| Crystal | Space group | Case | Method | Remark | Result |
|---|---|---|---|---|---|
| hexagonal NiY2Ge3 | P6/mmm | neutral Ge antisite on the Ni site (Ge(Ni)), 24 atoms per supercell | r²SCAN | - | density of states within about 0.4 eV of the Fermi level 0.338 states/eV per atom |
| AlY3Se2 | - | (001)-oriented slab, approximately 13 Å thick, indexed in the ordered unit cell, with Sc on the outermost Y sites | HSE12s | - | density of states within about 0.2 eV of the Fermi level 0.161 states/eV per atom |
| monoclinic Al3InP2As2(0 1 0) surface | Cm | thickness t = 10.0 Å | GGA-PBEsol | - | surface energy 0.82 J/m2 |
| Ti2TaNbC4 | P4mm | (110) surface, 4.4 Å film | GAM | - | density of states within about 0.2 eV of the Fermi level 0.428 states/eV per atom |
| trigonal Mo6Nb2CN7 | P3m1 | - | PET-OMat-S (machine-learned potential) | - | elastic constant C44 235.6 GPa; Poisson's ratio (Hill average) 0.236 |
| monoclinic Ga9Zn3Sr | C2/m | - | HISS | - | density of states within about 0.4 eV of the Fermi level 0.283 states/eV per atom |
| Y2C | - | (001)-oriented slab, approx. thickness 8 Å, Lu instead of the outermost Y | GGA-PBEsol | - | work function 2.93 eV |
| monoclinic Pt4Sr2Si3 | C2 | neutral Pt antisite on the Si site (Pt(Si)) (4-fold site), relative to the pure elements, supercell of 36 atoms | GGA-PBEsol | - | formation energy 1.66 eV |
| tetragonal ordered NiZr0.625Ti0.375 | I4/mmm | - | r²SCAN | doubtful: the cells may be in different spin or electronic states, so their differences needn't come from the stated change | density of states within about 0.4 eV of the Fermi level 1.062 states/eV per atom; energy of mixing from NiTi and NiZr in the I4/mmm structure 24.52 meV/atom |
| Zr2AlFe7Au2 | P21 | middle pair | HISS | doubtful: it includes the strain energy of another functional's geometry | interaction energy of the pair (negative for attraction) 0.130 eV |
| trigonal GaSc3CN | P-3m1 | Ge atom occupying a Ga lattice site (Ge(Ga)), 1/6 substitution | HSE | - | substitution energy -0.49 eV |
| SrPd4Si2 | P42/mnm | - | HSE12s | - | computed band gap 0.00 eV |
| Hf5Mn4Ru | P4/mmm | (110) surface, 6.7 Å film | r²SCAN | - | mean distance to the nearest neighbour 2.744 Å; distance between the film's outermost nuclei 4.620 Å; shortest distance between two atoms 2.663 Å |
| tetragonal Bi4ZnMgSr2 | I-4m2 | - | DFT-LDA | - | volume 28.6 Å³/atom |
| orthorhombic Zn2AuZr | Cmcm | - | DFT-LDA | - | density of states within about 0.4 eV of the Fermi level 0.476 states/eV per atom |
| orthorhombic CoVGe(1 0 0) surface | Pnma | thickness t = 14.9 Å | GGA-PBEsol | - | density of states within about 0.2 eV of the Fermi level 0.725 states/eV per atom |
| MnCo4Ni4 | I4/mmm | - | HSE | doubtful: it includes the strain energy of another functional's geometry | formation energy -0.09 eV/atom |
| tetragonal AgNiTi(1 1 0) surface | I4mm | thickness t = 13.4 Å | DFT-LDA | - | density of states within about 0.2 eV of the Fermi level 0.650 states/eV per atom |
| tetragonal Fe4MnV5(1 1 0) surface | P4/mmm | thickness t = 8.0 Å | GGA-PBEsol | - | work function 4.65 eV |
| YMnNiGe2 | I-4m2 | (100) surface, 6.0 Å film | HSE | - | density of states within about 0.2 eV of the Fermi level 0.344 states/eV per atom; largest spin moment on one atom 4.256 μB |
| monoclinic Sc4PSe2S | P2/m | Cl atom occupying a S lattice site (Cl(S)), 1/4 substitution | TASK | - | density of states within about 0.4 eV of the Fermi level 0.446 states/eV per atom |
| cubic Ni3CoIr4Zr4Hf4 | P-43m | - | SevenNet-l3i5 (machine-learned potential) | - | highest zone-centre vibration of the computed cell 184.4 cm⁻¹; energy of mixing from HfZrIrCo and HfZrIrNi in the F-43m structure -4.356 meV/atom |
| RbNaCuP | P21/m | - | HSE | - | computed band gap 1.59 eV |
| SnTe2 | P-3m1 | (0001) surface, 22.8 Å film | HSE | doubtful: it includes the strain energy of another functional's geometry | surface energy 0.01 J/m2 |
| monoclinic Sn5GeSe6 | C2/m | neutral Sn antisite on the Se site (Sn(Se)) (site 2 of 2), 36 atoms per supercell | r²SCAN | - | computed gap between filled and empty levels 0.000 eV |
| hexagonal InAuNi2(10-10) surface | P6mm | thickness t = 10.2 Å | HSEsol | doubtful: it includes the strain energy of another functional's geometry | surface energy 1.28 J/m2 |
| TiIrP | P31m | Te substituting for P (9-fold site), 1 in 9 | HSE | doubtful: it includes the strain energy of another functional's geometry | substitution energy 2.74 eV |
| tetragonal Cu2La4O | I4/mmm | - | vdW-DF2 | - | density of states within about 0.2 eV of the Fermi level 0.873 states/eV per atom |
| orthorhombic CoRu3W4 | Fmmm | - | PBEsol+DMFT | - | largest lasting moment of a d shell in the paramagnet 0.202 μB; largest instantaneous moment of a d shell 1.532 μB; mass enhancement of the quasiparticles 1.145 |
| orthorhombic Ga2GeO5 | Pnnm | vanadium atom occupying a Ge lattice site, 1/4 substitution | r2SCAN+rVV10 | - | net spin moment of the cell 1 μB |
| lithium niobite (NbLiO2) | - | - | r2SCAN+rVV10 | - | computed widest gap near the Fermi level 1.850 eV; computed gap between filled and empty levels 1.850 eV |
| cubic Al2CuNi | Fm-3m | - | vdW-DF2 | doubtful: it includes the strain energy of another functional's geometry | formation energy -0.37 eV/atom |